Simulation summary

When the band of the Si-O stretch of OH bonded to Si (2 modes per cell) at the reacting site before the step O-Ru(EtCp)* + N2H4 → O-Ru(NHNH2)* + EtCpH (earlier: Ru(EtCp)(dmpd) binds at O-H and loses dmpd as Hdmpd; dmpd = 2,4-dimethylpentadienyl) on α-cristobalite SiO2(101) slab bearing 4.9 single silanols (≡Si-OH) per square nanometer of surface (supercell cross-section 1.6 nm²) is calculated with rev-vdW-DF2, the average length of the stretching bonds is 1.643 Å.